First-principles data

r²SCAN+rVV10 run on ZrCoBi [F-43m], (110) surface, no spin finished: ionisation energy = 4.13 eV
DFT (r2SCAN) run on Ba₂OBr₂ [Ibam] finished: elastic shear modulus = 10 GPa, modulus of elasticity in tension = 28 GPa
DFT (r2SCAN) run on Mn2Zn5 [C2/c] finished: highest magnetic moment on any atom = 3.73 Bohr magnetons, magnetic polarization J = 0.00 T, magnitude of the spin polarization at the Fermi level = 0.00 %, ferromagnetic stabilization energy relative to the lowest competing magnetic order = -33 meV per magnetic atom
hybrid DFT (HSE06) run on YCrB₂O₆ [R-3] finished: calculated energy gap = 5.16 eV
DFT (r2SCAN) run on SrOHF [P2₁/m] finished: ΔH_f = -2.81 eV/atom
DFT (r2SCAN) run on KGeH₂ [P1] (remark: the crystal is unstable) finished: reaction energy for H₂ evolution = 0.10 eV per molecule
DFT (r2SCAN) run on GaFe₁₅Ge₄ [P4/mmm] finished: ΔH_f = -0.09 eV/atom
DFT (r2SCAN) run on Ga₂PtCa [Cmcm] finished: crystal density = 8.14 g/cm3, E_compound − E_competing phases = -10 meV per atom, E_coh per atom = 4.21 eV/atom, total density of states (TDOS) at E_F = 0.40 per eV per atom
DFT-PBEsol run on Cd2Ge2Sb3N [C2], (100) surface finished: electron work function = 4.59 eV
r²SCAN+rVV10 run on CrGdB₄ [Pbam], (010) surface plane finished: surface formation energy = 3.18 J m⁻²
DFT (r2SCAN) run on C36 HfZn2 [P63/mmc] finished: bulk elastic modulus = 122 GPa
DFT (r2SCAN) run on CaLiPO₄ [Cmcm] finished: elastic shear modulus = 42.1 GPa, modulus of elasticity in tension = 109 GPa
DFT (r2SCAN) run on GaMgAgTe₃ [Cm], (51-2) surface plane finished: surface formation energy = 0.30 J m⁻²
hybrid DFT (HSE06) run on LiRbS [P4/nmm] finished: calculated energy gap = 3.95 eV
r²SCAN+rVV10 run on wurtzite CdSe [P6₃mc] finished: calculated energy gap = 1.09 eV [experiment: band gap 1.75 eV (wurtzite, 298 K)]
r²SCAN+rVV10 run on SiP₂O₇ [P6₃/m] finished: ΔH_f = -2.54 eV/atom